We ran hybrid DFT (HSE06) on AgIMnO$_{6}$ (P312, No. 149) and found that its calculated bandgap is 1.94 eV.
We ran DFT (r2SCAN) on Sr3Ir2Sn2 (Pbcm) and found that its calculated bandgap is 0.00 eV.
We ran hybrid DFT (HSE06) on PaZrI4 (Cm) and found that its calculated bandgap is 0.90 eV.
We ran DFT (r2SCAN) on Ni2CoSe2 (Ibam) and found that its calculated bandgap is 0.00 eV.
When BaZr2Se4 (Cmcm) is calculated with hybrid DFT (HSE06), the calculated bandgap is 0.00 eV.
When AgBa$_{2}$Sb$_{3}$ (Fmmm, No. 69) is calculated with r2SCAN+rVV10, the calculated bandgap is 0.00 eV.
We ran hybrid DFT (HSE06) on Be$_{2}$CrF$_{8}$Tl (R$\bar{3}$, No. 148) and found that its calculated bandgap is 5.01 eV.
When GaLi$_{2}$O$_{4}$V (P$\bar{1}$, No. 2) is calculated with hybrid DFT (HSE06), the calculated bandgap is 2.95 eV.
When Cs$_{2}$I$_{6}$MgSr (Fm$\bar{3}$m, No. 225) is calculated with hybrid DFT (HSE06), the calculated bandgap is 4.01 eV.
When C$_{10}$H$_{10}$O$_{2}$S$_{2}$ (P2$_{1}$, No. 4) is calculated with hybrid DFT (HSE06), the calculated bandgap is 4.24 eV.
When PdPt$_{2}$Sr$_{4}$ (Cm, No. 8) is calculated with DFT (r2SCAN), the calculated bandgap is 0.00 eV.
When Rb$_{2}$NaCmBr$_{6}$ (Fm$\bar{3}$m, No. 225) is calculated with hybrid DFT (HSE06), the calculated bandgap is 5.23 eV.